DFT results

We ran MACE-MPA-0 (machine-learned potential) on a (10-10) slab of AsHf2NiP (P63/mmc) (thickness t = 13.0 Å) and found that its specific surface energy is 1.8 J m-2.

We ran MACE-MPA-0 (machine-learned potential) on a substitutional aluminum impurity at the copper site in Ba2CuO4Zn (P4/mmm) (substitution level 1/4) and found that its substitutional energy is -4.4 eV.

We ran r²SCAN+SOC on a (11-20) slab of La2PdPt (R-3m) (thickness t = 4.2 Å) and found that its E_vac − E_F is 3.2 eV.

When hexagonal B2Nb is calculated with GGA-PBEsol, the DOS within ~0.4 eV of E_F is 0.334 states/eV per atom.

When a substitutional iodine impurity at the selenium site in La4SSeTe2 (P2/m) (substitution level 1/4) is calculated with r2SCAN meta-GGA, the lattice parameter along the a axis is 7.674 Å, the cell length b is 4.405 Å, the cell parameter along the c axis is 7.738 Å, the average distance from the dopant site to its 6 nearest neighbors is 3.179 Å and the atomic volume change ΔΩ/Ω_0 is 1.163 %.

We ran GGA-PBEsol on Ge4Se4SnTe (R3m) (remark: without LO-TO splitting) and found that its highest-frequency Γ mode without LO–TO splitting is 188 1/cm.

We ran PET-OMat-S (machine-learned potential) on B3NP2 (Cmcm) (remark: doubtful: it includes the strain energy of another functional's geometry) and found that its E_f is -0.3 eV/atom.

We ran r²SCAN+SOC on a (110) slab of ClF3PdRb2 (Amm2) (thickness t = 5.3 Å) and found that its calculated E_gap is 1.8 eV.

When ordered AlAs0.5Sb0.5 (R-3m) is calculated with DFT-LDA, the DOS within ~0.4 eV of E_F is 0.360 states/eV per atom.

When CoFeNi6 (Fm-3m) is calculated with HISS, the calculated E_gap is 0.0 eV.

We ran PET-OMAD-S (machine-learned potential) on a neutral tantalum-on-titanium antisite defect (next to 6 Ta, 4 Ti and 4 W) in Ta5Ti5W2 (C2/m) (supercell size: 36 atoms, reference: pure elements) and found that its formation energy is -0.1 eV.

When a neutral tellurium vacancy (next to 1 Ag and 3 Ga) in AgGaTe2 (R3m) (supercell size: 28 atoms, reference: pure elements) is calculated with GGA-PBEsol, the formation energy is 2.4 eV.

When a (010) slab of Li2O4PbRb2 (C2/m) (thickness t = 6.9 Å) is calculated with HISS, the calculated minimum direct band gap is 2.714 eV.

We ran HSE06 hybrid DFT on a substitutional antimony impurity at the silicon site in Se8SiTa4 (F-43m) (substitution level 1/4) and found that its substitutional energy is -0.1 eV.

When Mn substituting for B in BN (F-43m) (1 in 27) is calculated with HSE06 hybrid DFT, the calculated E_gap (HOMO-LUMO) is 0.192 eV and the net spin magnetisation per cell is 4 Bohr magnetons.

When a (100) slab of MoNiSi (Pnma) (thickness t = 6.0 Å) is calculated with GGA-PBEsol (remark: doubtful: this method may have relaxed the cell to another structure than the given one), the E_vac − E_F is 4.6 eV.

When a neutral chlorine vacancy in tetragonal BiClO (P4/nmm) (24 atoms per supercell) is calculated with PBEsol+D3 (remark: doubtful: the moment doesn't fit the electron count, so bands are partly filled on this k-mesh), the net spin magnetisation per cell is 0.830 Bohr magnetons and the largest single-site spin moment (m_max) is 0.038 Bohr magnetons.

When La2Sc (R32) is calculated with PET-OMat-S (machine-learned potential), the volume per atom is 33 Å³/atom.

We ran HSE06 hybrid DFT on a (100) slab of Mn3Pd7 (C2/m) (thickness t = 6.8 Å) (remark: not the ground state; doubtful: it includes the strain energy of another functional's geometry) and found that its specific surface energy is 1.5 J m-2.

When Ag2MgS3SiTe (Cm) is calculated with HSE06 hybrid DFT, the calculated E_gap is 1.9 eV.

When IrNiSn4 (P4/mmm) is calculated with r2SCAN meta-GGA, the DOS within ~0.2 eV of E_F is 0.289 states/eV per atom.

We ran rVV10 on a sheet of HfNb2Te6 (C2/m) (1 layer) and found that its DOS within ~0.2 eV of E_F is 0.739 states/eV per atom.

We ran MACE-MPA-0 (machine-learned potential) on the (010) surface of ScAgSnS3 (Cmcm) (13.7 Å film) and found that its specific surface energy is 0.1 J m-2.

When a (001) slab of NbTi2 (I4/mmm) (thickness t = 8.7 Å) is calculated with GGA-PBEsol, the specific surface energy is 1.7 J m-2.

We ran GGA-PBEsol on a (100) slab of Os2Si2Y (I4/mmm) (thickness t = 4.1 Å) and found that its calculated E_gap is 0.0 eV.

We ran GGA-PBEsol on a (100) slab of RhY3 (Pnma) (thickness t = 7.1 Å) and found that its E_vac − E_F is 3.2 eV.

When a neutral copper vacancy (site 3 of 3) in Cu2Sc3Zn (P-3m1) (36 atoms per supercell) is calculated with GGA-PBEsol, the DOS within ~0.4 eV of E_F is 0.936 states/eV per atom.

When a neutral Ru interstitial in Ca2RuIr3Si4 (P-4m2) (40-atom cell, from the pure elements) is calculated with MACE-MPA-0 (machine-learned potential), the formation energy is 2.7 eV.

We ran GGA-PBEsol on a substitutional lithium impurity at the copper site (next to 2 Al, 6 Cu and 4 Pt) in AlCu5Pt4 (P-1) (substitution level 1/15) and found that its DOS within ~0.4 eV of E_F is 0.397 states/eV per atom.

When Bi4SSe3Te2 (Cm) is calculated with HSE06+D3, the volume per atom is 30 Å³/atom.

When a neutral manganese-on-silicon antisite defect in CeMnSi (P4/nmm) (supercell size: 24 atoms, reference: pure elements) is calculated with r2SCAN meta-GGA (remark: doubtful: it includes the strain energy of another functional's geometry), the formation energy is 2.8 eV.

When Ge substituting for Sn in HfSnPtS6 (P3m1) (1 in 4) is calculated with HSE06+D3, the calculated largest eigenvalue gap in the neighborhood of the Fermi level is 1.457 eV and the calculated E_gap (HOMO-LUMO) is 1.457 eV.